Computed values

Crystal	Case	Theory	Remark	Distance from a substituted site to the nearest host atom in the film [Å]
Cd2SnO4	thin film exposing the (010) face, about 10 Å thick, with Ge for the outermost Cd	PBEsol	doubtful	1.998